First-principles data

| crystal | symmetry | case | method | remark | result | measured |
|---|---|---|---|---|---|---|
| ZnCu<sub>2</sub>Zr | No. 225 | (1 1 0) facet, t<sub>film</sub> = 4.3 Å | r2SCAN meta-GGA | - | γ<sub>surf</sub> 1.69 J m⁻² | - |
| Pt<sub>7</sub>Co<sub>5</sub> | No. 8 | iron substituting for cobalt (site 4 of 5), site fraction 1/15 | r²SCAN+rVV10 | doubtful: it includes the strain energy of another functional's geometry | energy of substitution -0.30 eV | - |
| WNbSiC<sub>3</sub> | No. 156 | neutral silicon antisite on the tungsten site, 24-atom simulation cell | r2SCAN meta-GGA | - | density of electronic states g(E) within roughly 0.4 eV on either side of the Fermi level 0.323 states/eV per atom | - |
| NiCo<sub>2</sub>Ti<sub>2</sub>Si<sub>4</sub> | No. 164 | (11-20) facet, t<sub>film</sub> = 7.6 Å | r2SCAN meta-GGA | - | average nearest-neighbor distance 2.268 Å; extent of the slab's atomic coordinates along the surface normal 5.758 Å; shortest interatomic contact 2.217 Å | - |
| Al<sub>2</sub>Ga<sub>3</sub>N<sub>2</sub>As<sub>3</sub> | No. 8 | neutral arsenic self-interstitial, 40-atom simulation cell | r2SCAN meta-GGA | - | net spin magnetisation per cell 0.997 μ_B; largest atomic spin magnetic moment 0.137 μ_B | - |
| Ga<sub>8</sub>Se<sub>3</sub>S<sub>5</sub> | No. 1 | neutral gallium vacancy defect (site 2 of 8), 32-atom simulation cell | r²SCANh | - | calculated energy of the lowest unoccupied state relative to the highest occupied state 0.000 eV | - |
| Zn<sub>4</sub>S<sub>3</sub>Te | No. 8 | - | r2SCAN meta-GGA | - | calculated largest gap near E<sub>F</sub> 1.400 eV; calculated energy of the lowest unoccupied state relative to the highest occupied state 1.400 eV | - |
| ZnPd<sub>5</sub>Hf | No. 123 | neutral palladium self-interstitial, 28-atom simulation cell | HSE06 hybrid DFT | - | density of electronic states g(E) within roughly 0.4 eV on either side of the Fermi level 0.314 states/eV per atom | - |
| ZnSb2 | P21/c | (001) surface, 8.6 Å film | r²SCAN+D3(BJ)+SOC | doubtful: it includes the strain energy of another functional's geometry | γ<sub>surf</sub> 0.56 J m⁻² | - |
| Ru3AuAl4 | Pmmm | Ge substituting for Al (next to 6 Al and 8 Ru), 1 in 16 | r2SCAN meta-GGA | - | energy of substitution 1.09 eV | - |
| Ba<sub>4</sub>N<sub>2</sub>HBr | No. 166 | (11-20) facet, t<sub>film</sub> = 8.0 Å | GGA-PBEsol | - | electron affinity χ 1.19 eV | - |
| AlCa<sub>2</sub>GeP | No. 11 | neutral germanium vacancy defect, 30-atom host supercell, chemical potentials taken from the elemental phases | r2SCAN meta-GGA | - | formation enthalpy 2.58 eV | - |
| Bi<sub>2</sub>Ni<sub>3</sub>Te<sub>2</sub> | - | (001)-oriented film, thickness t ≈ 12 Å (ordered-cell indices), As substitution at the outermost Bi sites | r2SCAN meta-GGA | - | density of electronic states g(E) within roughly 0.2 eV on either side of the Fermi level 0.585 states/eV per atom | - |
| Ga | No. 63 | (1 1 0) facet, t<sub>film</sub> = 10.5 Å | SCAN | doubtful: it includes the strain energy of another functional's geometry | γ<sub>surf</sub> 0.57 J m⁻² | Ga (Cmce): mean surface energy 0.77 J/m² (293 K) |
| GaLa<sub>3</sub>O | No. 166 | - | HSE12 | - | density of electronic states g(E) within roughly 0.4 eV on either side of the Fermi level 0.464 states/eV per atom | - |
| CuClI | No. 2 | - | GGA-PBEsol | - | V/N 25.6 Å3/atom | - |